Simulation summary

Co$_4$Fe$_3$Ga (P4/mmm) by r²SCAN => formation energy -0.26 eV/atom
GaIn$_3$N$_3$Sb (Pm) by BEEF-vdW => formation energy 0.27 eV/atom
SnHg4Se2Te3 (Cm) by AM05 (remark: doubtful: it includes the strain energy of another functional's geometry) => formation energy -0.20 eV/atom
CdMg$_2$S$_4$Zn (P-42m) by SevenNet-0 (machine-learned potential) => formation energy -1.06 eV/atom